Computed values

Formula	System	Theory	Remark	Result
reaction Ir(Me-amd)(CO)2* → Ir(CO)2* + Me-amd* on Ir(111) precovered with 1.9 Me-amd per nm²	1.61 nm² cell, Me-amd: N,N'-dimethylacetamidinate	RPBE//rev-vdW-DF2	DFT didn't follow the whole path; the reactant is unbound in this method, so this means little; the top lies below the separated reactants or products	activation energy (E$_{a}$) relative to the adsorbed reactant state -0.06 eV
aqueous cleavage of the Si-H bond of Si(OH)-H on an edge of a ten-atom cage cut from silicon and capped with H, as on a (100) face (a cluster model of silicon) by HF2⁻ with NH4⁺	3 additional explicit water molecules, 1 M preassociated etchant, direct pathway without adduct formation	ωB97M-V/C-PCM//B3LYP-D4	this method missed its lab check	ΔG of the reactant complex vs. separated reactants (25 °C) 25.7 kJ/mol; free energy barrier measured from the isolated reactants at 25 °C for forming Si–F and breaking Si–H with 2 H transfers 105.7 kJ/mol; Gibbs free energy change from the separated reactants to the product complex at 25 °C -60.1 kJ/mol
(10$\bar{1}$0) surface of β-Si$_{3}$N$_{4}$ terminated by NH$_{2}$ (4.5 nm⁻²) and NH (4.5 nm⁻²)	etch step (*N)SiF3 + H2O(g) → *NH + SiF3(OH)(g) (H2O breaking the last Si-N back bond; once the site has reacted with 2 HF; the site also has a dative bond to *NH2), cell area 1.32 nm²	HSE06-D3(BJ)//r2SCAN+rVV10	not checked against measurements	reactant adsorption energy (negative if bound) -0.63 eV; E$_{rxn}$ (non-interacting products minus non-interacting reactants) 0.07 eV
amorphous In-Ga-Zn oxide (In:Ga:Zn = 3:1:2)	O atom (bonded to 1 In and 2 Ga; 2.60 Å from the defect) at interstitial H (charge -1; as a hydroxyl; nearest metals Ga at 2.4 Å, Ga at 2.5 Å, In at 2.6 Å, In at 2.7 Å and Zn at 3.2 Å)	DFT (r2SCAN)	such values missed their lab check; a learned potential made the glass; it may ionize in a larger cell; metals trap two of the electrons, and in HSE06 such forms are almost never as stable as charge +1	¹⁷O quadrupolar coupling constant C_Q 5.78 MHz; EFG tensor asymmetry 0.32
CH2CH2OH adsorbed on Rh(111) precovered with 3.0 CH2CHCH2 per nm²	1.01 nm² cell	optB88-vdW//rev-vdW-DF2	the same calculation in rev-vdW-DF2 missed its lab check on clean surfaces	formation energy referenced to gas-phase CH$_{4}$, H$_{2}$O and H$_{2}$ 1.71 eV; E$_{ads}$ − E$_{ads}$(clean surface), positive if weaker 0.37 eV
ZnO(10$\bar{1}$0) (wurtzite), fluorinated, 11.9 F per square nanometre	surface Zn atom (bonded to 2 F and 2 O, and to Br of the adsorbate; 2.6 Å below the adsorbate-free surface's top heavy atom) beside reacted HBr (split into Br (on Zn) and H (on O)), adsorption density 0.75 nm⁻²	r2SCAN ΔSCF on r2SCAN+rVV10 geometries	its lab check passed, but had no case like this; the surface is metastable, as it has a lower form; other products may be lower	E$_{B}$(Zn 2p3/2) − E$_{B}$(substrate Zn 2p3/2) 0.63 eV; initial-state contribution to the Zn 2p3/2 core-level shift relative to the substrate peak 0.17 eV; final-state component of the Zn 2p3/2 CLS (referenced to the substrate line) 0.46 eV
splitting of surface-bound Si$_{2}$Cl$_{6}$ into adsorbed SiCl$_{2}$SiCl$_{3}$ and one chlorine adatom on the silicon-terminated (10$\bar{1}$2) face of NbSi$_{2}$ precovered with 5.2 bromine atoms per square nanometer	supercell area of 1.53 nm²	harmonic transition-state theory on RPBE//rev-vdW-DF2	the surface itself rearranges; DFT didn't follow the whole path; may be too fast, as any rise to the separated fragments isn't counted; the reactant is unbound in this method, so this means little	log10 of the forward rate constant in s⁻¹ at 200 °C -5.7; log10 of the forward rate constant in s⁻¹ at 300 °C -2.6; log10 of the forward rate constant in s⁻¹ at 400 °C -0.5
zinc-blende Si$_{0.5}$Ge$_{0.5}$	nearest-neighbor Sn$_\text{Ge}$–Vac$_\text{Si}$ pair, an ordered alloy, charge 0, spin 1, about C3v symmetry, nucleus: Ge with 3 Si at 2.40 to 2.45 Å, with the most spin, mean of 3 alike	r2SCAN on HSE06 geometries	the ground state is unsure; probably depends on the cell's size; the isotropic part lacks core polarization	⁷³Ge Fermi contact hyperfine interaction -46.3 MHz; ⁷³Ge dipolar hyperfine constant T (A∥ = a$_{iso}$ + 2T) -5.90 MHz